DFT results

Task: estimate the PBEsol result for MnCoAs (Pmm2, no. 25).
Answer: magnetization M 1.0 Bohr magnetons per atom

Task: estimate the BLYP result for a (110)-oriented surface of Fe<sub>2</sub>CoAl (P4/mmm, no. 123) (slab thickness = 3.9 Å).
Answer: magnetization M 1.6 Bohr magnetons per atom